{"compound": "(CO2)(PF5)2", "space_group": "R-3m", "method": "r2SCAN+rVV10", "self-trapping energy for holes [eV]": 1.49, "position of the hole polaron level relative to the valence band edge [eV]": 5.27}
{"compound": "AgP3O8", "space_group": "P-1", "method": "r2SCAN+rVV10", "self-trapping energy for holes [eV]": 1.05, "position of the hole polaron level relative to the valence band edge [eV]": 2.18}
{"compound": "Mg3Ti4GeO12", "space_group": "R-3", "method": "r2SCAN+rVV10", "self-trapping energy for holes [eV]": 0.33, "position of the hole polaron level relative to the valence band edge [eV]": 1.06}
{"compound": "K3CuC4N4", "space_group": "R3c, #161", "method": "r2SCAN+rVV10", "self-trapping energy for holes [eV]": 0.87, "position of the hole polaron level relative to the valence band edge [eV]": 2.01}
{"compound": "TaLiTeO6", "space_group": "P42nm, #102", "method": "DFT (r2SCAN)", "self-trapping energy for holes [eV]": 0.41, "position of the hole polaron level relative to the valence band edge [eV]": 1.78}
{"compound": "Ca3TeO6", "space_group": "P21/c", "method": "DFT (r2SCAN)", "self-trapping energy for holes [eV]": 0.74, "position of the hole polaron level relative to the valence band edge [eV]": 1.98}
{"compound": "SnGe2O6", "space_group": "P42/mnm", "method": "DFT (r2SCAN)", "self-trapping energy for holes [eV]": 0.20, "position of the hole polaron level relative to the valence band edge [eV]": 1.21}
{"compound": "TaLa3O7", "space_group": "Pnma, #62", "method": "DFT (r2SCAN)", "self-trapping energy for holes [eV]": 0.64, "position of the hole polaron level relative to the valence band edge [eV]": 1.97}
{"compound": "ZnHgMg2Se4", "space_group": "I-42m, #121", "method": "r2SCAN+rVV10", "remark": "no self-trapped carrier was found", "self-trapping energy for holes [eV]": 0.00}
{"compound": "ZnB4O7", "space_group": "Cmcm", "method": "DFT (r2SCAN)", "self-trapping energy for holes [eV]": 0.45, "position of the hole polaron level relative to the valence band edge [eV]": 1.68}
{"compound": "alpha-B2O3", "space_group": "P3121", "method": "DFT (r2SCAN)", "self-trapping energy for holes [eV]": 0.83, "position of the hole polaron level relative to the valence band edge [eV]": 2.25}
{"compound": "AlInCs2O4", "space_group": "I-4, #82", "method": "DFT (r2SCAN)", "self-trapping energy for holes [eV]": 0.61, "position of the hole polaron level relative to the valence band edge [eV]": 1.60}
{"compound": "Li4BeAl6SiO8N4", "space_group": "Pmn21", "method": "r2SCAN+rVV10", "self-trapping energy for holes [eV]": 0.47, "position of the hole polaron level relative to the valence band edge [eV]": 1.83}
{"compound": "CdMg8Na7OF23", "space_group": "Pm, #6", "method": "r2SCAN+rVV10", "self-trapping energy for holes [eV]": 1.61, "position of the hole polaron level relative to the valence band edge [eV]": 3.21}
{"compound": "Na2C2O4", "space_group": "P21/c, #14", "method": "r2SCAN+rVV10", "self-trapping energy for holes [eV]": 1.37, "position of the hole polaron level relative to the valence band edge [eV]": 3.42}
{"compound": "Zn6O5F2", "space_group": "I-4m2, #119", "method": "r2SCAN+rVV10", "remark": "no self-trapped carrier was found", "self-trapping energy for holes [eV]": 0.00}
{"compound": "Mg7Sn8GeF48", "space_group": "R-3", "method": "DFT (r2SCAN)", "self-trapping energy for holes [eV]": 1.65, "position of the hole polaron level relative to the valence band edge [eV]": 3.17}
{"compound": "LiSiBO4", "space_group": "I-4, #82", "method": "DFT (r2SCAN)", "self-trapping energy for holes [eV]": 1.11, "position of the hole polaron level relative to the valence band edge [eV]": 2.72}
{"compound": "K3LiMg4Te4Cl4", "space_group": "P-43m", "method": "r2SCAN+rVV10", "self-trapping energy for holes [eV]": 0.66, "position of the hole polaron level relative to the valence band edge [eV]": 1.65}
{"compound": "Ga4Be3Si3B2N12", "space_group": "Pc, #7", "method": "DFT (r2SCAN)", "self-trapping energy for holes [eV]": 0.06, "position of the hole polaron level relative to the valence band edge [eV]": 1.04}
{"compound": "AgYF4", "space_group": "P3, #143", "method": "DFT (r2SCAN)", "self-trapping energy for holes [eV]": 1.42, "position of the hole polaron level relative to the valence band edge [eV]": 2.96}
{"compound": "SrO", "space_group": "P63/mmc, #194", "method": "DFT (r2SCAN)", "self-trapping energy for holes [eV]": 0.53, "position of the hole polaron level relative to the valence band edge [eV]": 1.68}
{"compound": "NaCsGe2O5", "space_group": "P21/c, #14", "method": "DFT (r2SCAN)", "self-trapping energy for holes [eV]": 1.11, "position of the hole polaron level relative to the valence band edge [eV]": 2.41}
{"compound": "KSi18C18H12Br", "space_group": "P312", "method": "r2SCAN+rVV10", "self-trapping energy for holes [eV]": 0.01, "position of the hole polaron level relative to the valence band edge [eV]": 0.16}
{"compound": "Na3HI2", "space_group": "Pnma, #62", "method": "r2SCAN+rVV10", "self-trapping energy for holes [eV]": 0.69, "position of the hole polaron level relative to the valence band edge [eV]": 1.95}
{"compound": "Rb2WO(O2)F4", "space_group": "Cmc21", "method": "r2SCAN+rVV10", "self-trapping energy for holes [eV]": 1.47, "position of the hole polaron level relative to the valence band edge [eV]": 3.04}
{"compound": "Te24O49", "space_group": "P1, #1", "method": "r2SCAN+rVV10", "self-trapping energy for holes [eV]": 1.30, "position of the hole polaron level relative to the valence band edge [eV]": 2.40}
{"compound": "gamma-Si3N4", "space_group": "Fd-3m, #227", "method": "DFT (r2SCAN)", "remark": "no self-trapped carrier was found", "self-trapping energy for holes [eV]": 0.00}
{"compound": "K5H(CN2)2", "space_group": "P4/ncc, #130", "method": "r2SCAN+rVV10", "self-trapping energy for holes [eV]": 0.55, "position of the hole polaron level relative to the valence band edge [eV]": 1.31}
{"compound": "TlSbF6", "space_group": "R-3", "method": "r2SCAN+rVV10", "self-trapping energy for holes [eV]": 0.98, "position of the hole polaron level relative to the valence band edge [eV]": 2.56}
{"compound": "AlBeMgCuS4", "space_group": "Pc, #7", "method": "DFT (r2SCAN)", "self-trapping energy for holes [eV]": 0.04, "position of the hole polaron level relative to the valence band edge [eV]": 0.17}
{"compound": "VO5As", "space_group": "P21/c, #14", "method": "r2SCAN+rVV10", "self-trapping energy for holes [eV]": 0.81, "position of the hole polaron level relative to the valence band edge [eV]": 2.10}